Crystal  Symmetry  Case  Method  Result
In2GaAlO6  #146  -  GGA-PBEsol  lowest optical phonon at the zone centre (negative if imaginary) 138.1 cm⁻¹
ZrS2  -  sheet, +1.5% uniaxial strain along a shortest lattice vector  PET-MAD-S 1.6 (machine-learned potential)  lowest optical phonon at the zone centre (negative if imaginary) 159.7 cm⁻¹
Sc2O2S (scandium oxysulphide)  #194  uniaxial strain ∥ [1-100]: +1.5%  GGA-PBEsol  lowest optical phonon at the zone centre (negative if imaginary) 97.25 cm⁻¹; mean electronic relative permittivity 6.455; long-wavelength refractive index (mean over directions) 2.541
MgZnTe2  P-4m2  -  MACE-MPA-0 (machine-learned potential)  lowest optical phonon at the zone centre (negative if imaginary) 51.00 cm⁻¹